Computed values

formula	symmetry	system	experimental value	theory	remark	result
WMoGeSi3	P4mm	-2% biaxial strain in the (001) plane	-	r2SCAN	-	volume per atom 13.4 Å³/atom
CrNbF<sub>6</sub>	I4/mmm	+4.5% biaxial strain in (001), no Poisson relaxation	-	MACE-MPA-0+D3(BJ) (machine-learned potential)	-	strain energy E<sub>s</sub> 41.48 meV atom⁻¹; avg. in-plane stress (+ = tension) 6.189 GPa
R8 Si	R-3	-	bulk modulus = 108 GPa (Si-XII (r8), pressure derivative fixed at 5, compression)	LDA	-	B<sub>0</sub> 84 GPa
BaHgTe2	R-3m	-	-	PET-MAD-S 1.6 (machine-learned potential)	-	elastic stiffness c11 36.40 GPa; elastic stiffness c12 49.32 GPa; elastic stiffness c13 29.91 GPa; elastic stiffness c33 52.77 GPa; elastic stiffness c44 4.03 GPa
Cs<sub>2</sub>SnBr<sub>3</sub>I<sub>3</sub>	Fmm2	shear strain of +1.5% between the [001] and [010] directions	-	PBEsol	doubtful: the gap is so narrow that the bands may be inverted	average electron effective mass 0.23 mₑ
InI	-	two-dimensional structure, -0.8% in-plane biaxial strain	-	HSEsol	-	computed band gap 2.52 eV
Fe<sub>4</sub>AsP	P4mm	-	-	PBE	-	lattice parameter a 3.552 Å; c 5.744 Å; calculated density 7.543 g/cm^3; ⟨d<sub>NN</sub>⟩ 2.280 Å
Si<sub>2</sub>CGe	R3m	under uniaxial strain of -1.5% in the [0001] direction	-	r2SCAN+rVV10	-	volume per atom 15.0 Å³/atom
AgBi<sub>2</sub>S<sub>3</sub>Br	P2<sub>1</sub>/m	-	-	LDA	-	computed band gap 0.37 eV
Mo<sub>2</sub>SeTe<sub>3</sub>	-	two-dimensional structure, uniaxially strained in-plane by +0.5%, normal to a shortest lattice vector	-	PET-OMAD-S (machine-learned potential)	-	strain energy E<sub>s</sub> 0.237 meV atom⁻¹; in-plane uniaxial stress (+ tensile, − compressive) 0.444 N/m
Al<sub>2</sub>PdAu	Fm-3m	in the unit cell of Li<sub>2</sub>PdAu	-	LDA	-	B<sub>0</sub> 297 GPa
HgFe2O4	I41/amd	-	-	r2SCAN	-	net magnetization 0.00 μ_B/atom